We ran WC on a (001) slab of monoclinic GeSiN2O (P2_1, No. 4) (9.6 Å thick film) and found that its computed lowest direct bandgap is 2.967 eV.